Formula & Space group & System & Theory & Remark & ¹⁷O A-tensor eigenvalue of smallest magnitude [MHz] & Intermediate-magnitude principal value of the ¹⁷O hyperfine tensor [MHz] & Principal component of A(¹⁷O) with the largest absolute value [MHz] & Core contribution to the ¹⁷O Fermi contact term [MHz] \\
\hline
corundum (Al$_2$O$_3$) & - & Ru at an interstitial site (Ru$_{\mathrm{i}}$), charge +3, spin 1/2, about C1 symmetry, nucleus: O with 3 Al at 1.86 to 2.08 Å and 1 Ru at 1.93 Å, 1.93 Å from the atom with the most spin & HSE06 & - & 4.78 & 7.17 & -16.5 & 4.12 \\
A-La$_2$O$_3$ & - & Co replacing La (CoLa), charge +2, spin 3, about Cs symmetry, nucleus: O with 1 Co at 1.79 Å and 3 La at 2.60 to 2.77 Å, 1.79 Å from the atom with the most spin, mean of 2 alike & HSE06 & a lower, rearranged state exists & -8.16 & -13.9 & -15.2 & 11.3 \\
monoclinic HfO$_2$ & P2$_1$/c & Pd replacing Hf (PdHf), charge +1, spin 1/2, about C1 symmetry, nucleus: O with 3 Hf at 2.03 to 2.16 Å, 2.94 Å from the atom with the most spin & HSE06 & - & 0.53 & 0.81 & -13.9 & 3.97 \\
m-ZrO$_2$ & - & H–Ta complex (H$_{\mathrm{i}}$–Ta$_{\mathrm{Zr}}$), charge -1, spin 1/2, about C1 symmetry, nucleus: O with 2 Zr at 2.02 to 2.11 Å, 1 Ta at 2.09 Å and 1 H at 2.15 Å, 2.09 Å from the atom with the most spin & HSE06 & - & -3.38 & 5.79 & 7.72 & 0.86 \\
HfZrO4 & Pc & W on Hf's site next to a vacancy of O, polar orthorhombic phase, Hf and Zr in alternate (001) planes, charge 0, spin 1, on the O site with 2 Hf and 2 Zr at a mean 2.19 Å, about C1 symmetry, nucleus: O with 1 Hf at 2.14 Å, 2 Zr at 2.15 to 2.21 Å and 1 W at 2.17 Å, 2.17 Å from the atom with the most spin & HSE06 & - & 0.55 & 2.43 & 7.19 & 0.35 \\
alpha-quartz SiO$_2$ & - & Tc replacing Si (TcSi), charge +1, spin 1, about C2 symmetry, nucleus: O with 2 Si at 1.60 to 1.62 Å, 3.53 Å from the atom with the most spin, mean of 2 alike & HSE06 & - & -0.24 & -0.30 & -1.23 & 0.11 \\
HfSiO4 & I41/amd & B on Si's site next to N on O's site, charge +3, spin 1/2, about C1 symmetry, nucleus: O with 1 B at 1.41 Å and 2 Hf at 2.13 to 2.34 Å, 2.58 Å from the atom with the most spin & HSE06 & - & 1.36 & 2.05 & -3.53 & 1.20 \\
ZrSiO4 & I41/amd & F on O's site next to P on Si's site, charge -1, spin 1/2, about C1 symmetry, nucleus: O with 1 Si at 1.62 Å and 2 Zr at 2.21 to 2.24 Å, 5.65 Å from the atom with the most spin & HSE06 & this charge is never the stable one & -6.88 & -7.08 & -8.58 & 0.04 \\